DFT results

Y4Ag4Se3STe4 in Pm, No. 6 was studied in DFT-HSE06, where its mean distance from Se to its 7 nearest neighbours equals 3.067 Å and its mean distance from S to its 7 nearest neighbours equals 3.031 Å.